Computed values

Q: What does HSE give for Ti₂NbCo₆Ni₃ (R3m) ((11-20)-plane biaxial strain: -1%)?
A: The calculated band gap is 0.00 eV.